RbMo3O9 in C2, no. 5 by HSE06 -> mean atomic volume 19.7 Å³/atom
(221)-oriented K2Cd3Te4 surface in Pm, no. 6 by r2SCAN+rVV10 -> surface energy 0.36 J/m²
LaAg5 in P6/mmm, no. 191 by r2SCAN -> magnetic moment 0.00 μ_B/atom
YNiRh2B in P4/mmm, no. 123 by RPBE (remark: −0.35 eV on another face) -> ΔE_N (RPBE) -0.95 eV
Y2GaSn in P21/m, no. 11 by PBEsol -> mean atomic volume 24.9 Å³/atom
HfSiTe in P4/nmm, no. 129, scheme: MBD-FI, parts: layers by HSE06 without dispersion (on r2SCAN+D4's structures) -> exfoliation energy E_exf at the HSE06 level with no vdW term 2.4 meV Å⁻²
Cs3Ge13Si4 in Fd-3m, (100) surface by r2SCAN -> work function 3.26 eV
VWMn2Fe2AlSi in P-4m2, no. 115 by r2SCAN -> calculated density 9.15 g/cm³, decomposition energy ΔEd (compound minus competing phases) 84 meV per atom, E_coh per atom 4.80 eV per atom